crystal	space group	case	functional	remark	specific surface energy [J/m2]	experiment
(11$\bar{2}$0)-oriented AlInZnS$_{4}$ surface	R3m	slab thickness = 5.9 Å	PET-MAD-S 1.6 (machine-learned potential)	-	0.5	-
(100)-oriented Ni$_{2}$YSi$_{2}$ surface	I4/mmm	slab thickness = 4.0 Å	LDA	-	2.1	-
LaYO3	P3m1	(11-20) surface, 3.8 Å film	PBE	-	0.9	-
(100)-oriented CaPbH$_{4}$ surface	Pmn2$_{1}$	slab thickness = 9.0 Å	PBEsol	-	0.4	-
(110)-oriented AgTi$_{2}$ surface	I4/mmm	slab thickness = 4.0 Å	LDA	-	2.0	-
(11$\bar{2}$0)-oriented InNbTiC surface	P$\bar{6}$m2	slab thickness = 7.9 Å	r2SCAN	doubtful: it includes the strain energy of another functional's geometry	2.3	-
(11$\bar{2}$0)-oriented TiSiC$_{2}$ surface	R3m	slab thickness = 4.8 Å	PBE	doubtful: it includes the strain energy of another functional's geometry	2.2	-
(11$\bar{2}$0)-oriented WTiN$_{2}$ surface	P$\bar{6}$m2	slab thickness = 4.3 Å	PBE	doubtful: it includes the strain energy of another functional's geometry	2.9	-
InAl2As3	I-4m2	(100) surface, 4.1 Å film	PET-OMat-S (machine-learned potential)	-	0.5	-
chalcopyrite ZnSnP2	I-42d	(110) surface, 8.0 Å film	rev-vdW-DF2	doubtful: it includes the strain energy of another functional's geometry	0.9	-
(11$\bar{2}$0)-oriented ZrSiC$_{2}$ surface	P6$_{3}$mc	slab thickness = 8.2 Å	PBE	doubtful: it includes the strain energy of another functional's geometry	1.0	-
ZrCuSi2	P4/nmm	(100) surface, 5.5 Å film	CHGNet 0.3.0 (machine-learned potential)	-	1.4	-
(100)-oriented NbTiO$_{4}$ surface	Cmmm	slab thickness = 16.6 Å	r2SCAN	-	0.9	-
(11$\bar{2}$0)-oriented Cu$_{2}$Ag surface	P$\bar{3}$m1	slab thickness = 5.4 Å	PET-OMAD-S (machine-learned potential)	-	1.5	-
(001)-oriented FeB-type TiSi surface	-	slab thickness = 12.4 Å	PET-OMAD-S (machine-learned potential)	-	2.5	-
In2GaPAs2	Imm2	(100) surface, 4.2 Å film	MACE-MPA-0 (machine-learned potential)	-	0.4	-
(110)-oriented BNbO$_{4}$ surface	I4$_{1}$/amd	slab thickness = 8.9 Å	PBE	-	1.2	-
(11$\bar{2}$0)-oriented TaP surface	P$\bar{6}$m2	slab thickness = 8.2 Å	PBEsol	-	2.8	-
(110)-oriented MgAgAs-type SnAuLu surface	-	slab thickness = 7.1 Å	PET-OMAD-S (machine-learned potential)	-	1.2	-
(001)-oriented MnP-type NiSi surface	-	slab thickness = 11.2 Å	PET-OMat-S (machine-learned potential)	-	1.8	-
In	Im-3m	(001) surface, 11.5 Å film	SCAN	doubtful: it includes the strain energy of another functional's geometry	0.4	In (I4/mmm): mean surface energy = 0.63 J/m² (generally measured just below the melting point)
rock-salt LiCl	Fm-3m	(001) surface, 7.6 Å film	revTPSS	doubtful: it includes the strain energy of another functional's geometry	0.1	-
(110)-oriented SnTiS$_{4}$ surface	Imma	slab thickness = 7.5 Å	PBE	doubtful: it includes the strain energy of another functional's geometry	0.3	-
(101)-oriented Rh$_{2}$SrGe$_{2}$ surface	I4/mmm	slab thickness = 11.8 Å	r2SCAN	doubtful: it includes the strain energy of another functional's geometry	1.3	-